Within binary-encounter-Bethe (BEB) theory on G0W0 levels//ωB97X-D3(BJ), gaseous CHI (name: iodomethylene) (remark: not checked against measurements; a ground state's spin is unsure) is found to have an electron-impact total ionization cross section (TICS) at 70 eV of 7.82 Å², an electron-impact total ionization cross section (TICS) at 100 eV of 7.25 Å², an electron-impact total ionization cross section (TICS) at 200 eV of 5.38 Å², an electron-impact total ionization cross section (TICS) at 500 eV of 2.99 Å² and an electron-impact total ionization cross section (TICS) at 1000 eV of 1.77 Å².
gaseous YOCl (name: chlorooxoyttrium) was studied in binary-encounter-Bethe (BEB) theory on G0W0 levels//ωB97X-D3(BJ) (remark: not checked against measurements), where its electron-impact total ionization cross section (TICS) at 70 eV equals 11.0 Å², its electron-impact total ionization cross section (TICS) at 100 eV equals 10.6 Å², its electron-impact total ionization cross section (TICS) at 200 eV equals 8.32 Å², its electron-impact total ionization cross section (TICS) at 500 eV equals 4.86 Å² and its electron-impact total ionization cross section (TICS) at 1000 eV equals 2.94 Å².
Within binary-encounter-Bethe (BEB) theory on G0W0 levels//ωB97X-D3(BJ), gaseous RhMeF (name: fluoro(methyl)rhodium) (remark: not checked against measurements) is found to have an electron-impact total ionization cross section (TICS) at 70 eV of 11.2 Å², an electron-impact total ionization cross section (TICS) at 100 eV of 11.1 Å², an electron-impact total ionization cross section (TICS) at 200 eV of 9.28 Å², an electron-impact total ionization cross section (TICS) at 500 eV of 5.71 Å² and an electron-impact total ionization cross section (TICS) at 1000 eV of 3.53 Å².
Within binary-encounter-Bethe (BEB) theory on Hartree-Fock orbitals with an ωB97M-V threshold, gaseous Cu(hfac)2 (name: bis(hexafluoroacetylacetonato)copper) (remark: not checked against measurements) is found to have an electron-impact total ionization cross section (TICS) at 70 eV of 28.5 Å², an electron-impact total ionization cross section (TICS) at 100 eV of 31.0 Å², an electron-impact total ionization cross section (TICS) at 200 eV of 28.9 Å², an electron-impact total ionization cross section (TICS) at 500 eV of 19.4 Å² and an electron-impact total ionization cross section (TICS) at 1000 eV of 12.5 Å².
Within binary-encounter-Bethe (BEB) theory on G0W0 levels//ωB97X-D3(BJ), gaseous GeF(NH2)2 (name: diamidofluorogermanium) (remark: not checked against measurements) is found to have an electron-impact total ionization cross section (TICS) at 70 eV of 9.82 Å², an electron-impact total ionization cross section (TICS) at 100 eV of 9.75 Å², an electron-impact total ionization cross section (TICS) at 200 eV of 7.99 Å², an electron-impact total ionization cross section (TICS) at 500 eV of 4.82 Å² and an electron-impact total ionization cross section (TICS) at 1000 eV of 2.95 Å².
Within binary-encounter-Bethe (BEB) theory on G0W0 levels//ωB97X-D3(BJ), gaseous RhS2 (name: rhodium disulfide) (remark: not checked against measurements; a ground state's spin is unsure; a species has a lower, rearranged form) is found to have an electron-impact total ionization cross section (TICS) at 70 eV of 14.0 Å², an electron-impact total ionization cross section (TICS) at 100 eV of 13.3 Å², an electron-impact total ionization cross section (TICS) at 200 eV of 10.4 Å², an electron-impact total ionization cross section (TICS) at 500 eV of 6.02 Å² and an electron-impact total ionization cross section (TICS) at 1000 eV of 3.63 Å².
gaseous AsMe2(SiMe3) (name: dimethyl(trimethylsilyl)arsine) was studied in binary-encounter-Bethe (BEB) theory on G0W0 levels//ωB97X-D3(BJ) (remark: not checked against measurements), where its electron-impact total ionization cross section (TICS) at 70 eV equals 24.6 Å², its electron-impact total ionization cross section (TICS) at 100 eV equals 23.2 Å², its electron-impact total ionization cross section (TICS) at 200 eV equals 17.7 Å², its electron-impact total ionization cross section (TICS) at 500 eV equals 10.0 Å² and its electron-impact total ionization cross section (TICS) at 1000 eV equals 5.98 Å².
Within binary-encounter-Bethe (BEB) theory on Hartree-Fock orbitals with an ωB97M-V threshold, gaseous Mn(OH)(hfac) (name: (hexafluoroacetylacetonato)(hydroxo)manganese) (remark: not checked against measurements) is found to have an electron-impact total ionization cross section (TICS) at 70 eV of 17.7 Å², an electron-impact total ionization cross section (TICS) at 100 eV of 19.1 Å², an electron-impact total ionization cross section (TICS) at 200 eV of 17.6 Å², an electron-impact total ionization cross section (TICS) at 500 eV of 11.7 Å² and an electron-impact total ionization cross section (TICS) at 1000 eV of 7.45 Å².
gaseous tmeda (name: tetramethylethylenediamine) was studied in binary-encounter-Bethe (BEB) theory on G0W0 levels//ωB97X-D3(BJ) (remark: not checked against measurements), where its electron-impact total ionization cross section (TICS) at 70 eV equals 23.0 Å², its electron-impact total ionization cross section (TICS) at 100 eV equals 22.4 Å², its electron-impact total ionization cross section (TICS) at 200 eV equals 17.7 Å², its electron-impact total ionization cross section (TICS) at 500 eV equals 10.4 Å² and its electron-impact total ionization cross section (TICS) at 1000 eV equals 6.27 Å².
Within binary-encounter-Bethe (BEB) theory on G0W0 levels//ωB97X-D3(BJ), gaseous AlCl2 (name: aluminium dichloride) (remark: not checked against measurements) is found to have an electron-impact total ionization cross section (TICS) at 70 eV of 9.89 Å², an electron-impact total ionization cross section (TICS) at 100 eV of 9.26 Å², an electron-impact total ionization cross section (TICS) at 200 eV of 6.94 Å², an electron-impact total ionization cross section (TICS) at 500 eV of 3.89 Å² and an electron-impact total ionization cross section (TICS) at 1000 eV of 2.31 Å².
Within binary-encounter-Bethe (BEB) theory on G0W0 levels//ωB97X-D3(BJ), gaseous AlMe2(NH2) (name: amidodimethylaluminium) (remark: not checked against measurements) is found to have an electron-impact total ionization cross section (TICS) at 70 eV of 12.6 Å², an electron-impact total ionization cross section (TICS) at 100 eV of 12.0 Å², an electron-impact total ionization cross section (TICS) at 200 eV of 9.31 Å², an electron-impact total ionization cross section (TICS) at 500 eV of 5.35 Å² and an electron-impact total ionization cross section (TICS) at 1000 eV of 3.21 Å².
Within binary-encounter-Bethe (BEB) theory on G0W0 levels//ωB97X-D3(BJ), gaseous AsMe2(NHMe) (name: dimethyl(methylamino)arsine) (remark: not checked against measurements) is found to have an electron-impact total ionization cross section (TICS) at 70 eV of 16.6 Å², an electron-impact total ionization cross section (TICS) at 100 eV of 15.9 Å², an electron-impact total ionization cross section (TICS) at 200 eV of 12.3 Å², an electron-impact total ionization cross section (TICS) at 500 eV of 7.04 Å² and an electron-impact total ionization cross section (TICS) at 1000 eV of 4.23 Å².
gaseous CH2OH (name: hydroxymethyl radical) was studied in binary-encounter-Bethe (BEB) theory on G0W0 levels//ωB97X-D3(BJ) (remark: not checked against measurements), where its electron-impact total ionization cross section (TICS) at 70 eV equals 4.84 Å², its electron-impact total ionization cross section (TICS) at 100 eV equals 4.83 Å², its electron-impact total ionization cross section (TICS) at 200 eV equals 3.98 Å², its electron-impact total ionization cross section (TICS) at 500 eV equals 2.41 Å² and its electron-impact total ionization cross section (TICS) at 1000 eV equals 1.48 Å².
Within binary-encounter-Bethe (BEB) theory on G0W0 levels//ωB97X-D3(BJ), gaseous Sn(allyl)Cl3 (name: (allyl)trichlorotin) (remark: not checked against measurements) is found to have an electron-impact total ionization cross section (TICS) at 70 eV of 21.4 Å², an electron-impact total ionization cross section (TICS) at 100 eV of 20.4 Å², an electron-impact total ionization cross section (TICS) at 200 eV of 15.7 Å², an electron-impact total ionization cross section (TICS) at 500 eV of 8.94 Å² and an electron-impact total ionization cross section (TICS) at 1000 eV of 5.35 Å².
gaseous Te(SH)2 (name: bis(sulfanyl)tellurium) was studied in binary-encounter-Bethe (BEB) theory on G0W0 levels//ωB97X-D3(BJ) (remark: not checked against measurements), where its electron-impact total ionization cross section (TICS) at 70 eV equals 14.1 Å², its electron-impact total ionization cross section (TICS) at 100 eV equals 12.9 Å², its electron-impact total ionization cross section (TICS) at 200 eV equals 9.39 Å², its electron-impact total ionization cross section (TICS) at 500 eV equals 5.14 Å² and its electron-impact total ionization cross section (TICS) at 1000 eV equals 3.03 Å².
gaseous PtBr2(CO) (name: dibromo(carbonyl)platinum) was studied in binary-encounter-Bethe (BEB) theory on G0W0 levels//ωB97X-D3(BJ) (remark: not checked against measurements), where its electron-impact total ionization cross section (TICS) at 70 eV equals 17.4 Å², its electron-impact total ionization cross section (TICS) at 100 eV equals 16.7 Å², its electron-impact total ionization cross section (TICS) at 200 eV equals 13.2 Å², its electron-impact total ionization cross section (TICS) at 500 eV equals 7.72 Å² and its electron-impact total ionization cross section (TICS) at 1000 eV equals 4.68 Å².
Within binary-encounter-Bethe (BEB) theory on G0W0 levels//ωB97X-D3(BJ), gaseous As(NH2)3 (name: triaminoarsine) (remark: not checked against measurements) is found to have an electron-impact total ionization cross section (TICS) at 70 eV of 12.6 Å², an electron-impact total ionization cross section (TICS) at 100 eV of 12.2 Å², an electron-impact total ionization cross section (TICS) at 200 eV of 9.59 Å², an electron-impact total ionization cross section (TICS) at 500 eV of 5.60 Å² and an electron-impact total ionization cross section (TICS) at 1000 eV of 3.38 Å².
Within binary-encounter-Bethe (BEB) theory on G0W0 levels//ωB97X-D3(BJ), gaseous InH2(hmds) (name: (bis(trimethylsilyl)amido)dihydridoindium) (remark: not checked against measurements) is found to have an electron-impact total ionization cross section (TICS) at 70 eV of 33.7 Å², an electron-impact total ionization cross section (TICS) at 100 eV of 32.3 Å², an electron-impact total ionization cross section (TICS) at 200 eV of 25.3 Å², an electron-impact total ionization cross section (TICS) at 500 eV of 14.7 Å² and an electron-impact total ionization cross section (TICS) at 1000 eV of 8.91 Å².
gaseous Mg(OH)(acac) (name: (acetylacetonato)(hydroxo)magnesium) was studied in binary-encounter-Bethe (BEB) theory on Hartree-Fock orbitals with an ωB97M-V threshold (remark: not checked against measurements), where its electron-impact total ionization cross section (TICS) at 70 eV equals 17.0 Å², its electron-impact total ionization cross section (TICS) at 100 eV equals 17.0 Å², its electron-impact total ionization cross section (TICS) at 200 eV equals 14.1 Å², its electron-impact total ionization cross section (TICS) at 500 eV equals 8.50 Å² and its electron-impact total ionization cross section (TICS) at 1000 eV equals 5.21 Å².
Within binary-encounter-Bethe (BEB) theory on G0W0 levels//ωB97X-D3(BJ), gaseous Zn(OH) (name: hydroxozinc) (remark: not checked against measurements) is found to have an electron-impact total ionization cross section (TICS) at 70 eV of 5.39 Å², an electron-impact total ionization cross section (TICS) at 100 eV of 5.48 Å², an electron-impact total ionization cross section (TICS) at 200 eV of 4.89 Å², an electron-impact total ionization cross section (TICS) at 500 eV of 3.33 Å² and an electron-impact total ionization cross section (TICS) at 1000 eV of 2.18 Å².
Within binary-encounter-Bethe (BEB) theory on G0W0 levels//ωB97X-D3(BJ), gaseous SnCl3(NC4H8) (name: trichloro(pyrrolidino)tin) (remark: not checked against measurements) is found to have an electron-impact total ionization cross section (TICS) at 70 eV of 26.4 Å², an electron-impact total ionization cross section (TICS) at 100 eV of 25.4 Å², an electron-impact total ionization cross section (TICS) at 200 eV of 19.7 Å², an electron-impact total ionization cross section (TICS) at 500 eV of 11.3 Å² and an electron-impact total ionization cross section (TICS) at 1000 eV of 6.82 Å².
Within binary-encounter-Bethe (BEB) theory on G0W0 levels//ωB97X-D3(BJ), gaseous SbHBr (name: bromohydridoantimony) (remark: not checked against measurements) is found to have an electron-impact total ionization cross section (TICS) at 70 eV of 9.75 Å², an electron-impact total ionization cross section (TICS) at 100 eV of 8.86 Å², an electron-impact total ionization cross section (TICS) at 200 eV of 6.38 Å², an electron-impact total ionization cross section (TICS) at 500 eV of 3.47 Å² and an electron-impact total ionization cross section (TICS) at 1000 eV of 2.04 Å².